First-principles data

Within r²SCAN+rVV10, Cl substituting for Se in Cu3VSe4 in P-43m (1 in 16) is found to have a theoretical widest gap near the Fermi level of 0.467 eV and a theoretical gap between filled and empty levels of 0.000 eV.

Sn2SiGeO8 in Immm was studied in LDA, where its theoretical widest gap near the Fermi level equals 1.783 eV and its theoretical gap between filled and empty levels equals 1.783 eV.